First-principles data

At the MACE-MPA-0 (machine-learned potential) level, Mn4Ru8SbAs3 (Pm-3m) shows a volume of 14.2 Å³/atom.
At the MACE-MPA-0 (machine-learned potential) level, trigonal I1 O6 Rh1 Sr1 (No. 149) shows a volume of 14.8 Å³/atom.